Simulation summary

Q: What does vdW-DF3-opt2 give for MoSSe in Pmn21?
A: The volume is 19.4 Å³ per atom.

Q: What does DFT-LDA give for IrAg2CuAl4 in P3m1?
A: The volume is 15.2 Å³ per atom.